First-principles data

DFT-r2SCAN gives an O atom (of a hydroxyl; neighbours Ga at 1.95 Å (which has 4 O), Ga at 1.95 Å (5 O); H at 0.976 Å; 0.98 Å from the defect) at interstitial H (charge -1; as a hydroxyl; nearest metals Ga at 2.4 Å, Ga at 2.5 Å, Zn at 2.8 Å, Ga at 2.9 Å and Ga at 3.1 Å) in amorphous InGaZnO4 (remark: such values missed their lab check; a learned potential made the glass; metals trap two of the electrons, and in HSE06 such forms are almost never as stable as charge +1) a ¹⁷O quadrupolar coupling constant C_Q of 6.63 MHz and a quadrupolar asymmetry parameter ηQ of 0.69.

RPA@PBEsol//r2SCAN+rVV10 predicts that the reaction HCl(g) → HCl(surface, split or whole) on clean (10-10) surface of AlN following HCl adsorption to a coverage of 1.1 molecules/nm² (in-plane supercell area: 0.93 nm2) (remark: not checked against measurements) has a coverage-averaged reaction energy, 0 → this coverage of -3.30 eV.